Compound, Case, Method, Remark, Result
gas-phase reaction Ga(NEt2) → Ga(NHEt) + C2H4, -, PBE0-D3(BJ), -, magnitude of the transition state's imaginary frequency 1431 cm-1; C-H distance in the transition state (breaking bond) 1.562 Å; N-C distance in the transition state (breaking bond) 1.495 Å; N-H distance in the transition state (forming bond) 1.222 Å
pristine (100) surface of TiN, "full inhibitor layer of butylamine (bound by BuNH2 → C4H10N* + ½ H2), inhibitor coverage 5.6 nm⁻² (molecules), 1.78 nm² cell", optB88-vdW//r²SCAN+rVV10, r2SCAN+rVV10 missed its lab check on layers' densities and losses, mean reaction energy per molecule -1.07 eV; reaction energy of putting back the most weakly held molecule -1.30 eV
electron-induced dipolar dissociation of gaseous PbH4 into H⁻ and PbH3⁺, -, ωB97M-V//ωB97X-D3(BJ), not checked against measurements, thermochemical threshold energy at 0 K 9.51 eV
amorphous SiO2 surface with an OH density of 4.1 nm⁻², "Mo(CO)6 adsorbed on a full inhibitor layer of benzotriazole (bound by benzotriazole + OH* → C6H4N3* + H2O; 2.1 per nm²), supercell area of 1.45 nm²", transition-state theory on r²SCAN+rVV10, not checked against measurements; one patch of a glass that a learned potential made; the slab has a lower form; with estimated vibrations, Arrhenius activation energy of molecular desorption (250 °C) 0.58 eV; log10 of the prefactor of molecular desorption in s⁻¹ (250 °C) 16.4; log10 of the rate constant of molecular desorption in s⁻¹ (150 °C) 9.5; log10 of the rate constant of molecular desorption in s⁻¹ (250 °C) 10.9; log10 of the rate constant of molecular desorption in s⁻¹ (350 °C) 11.7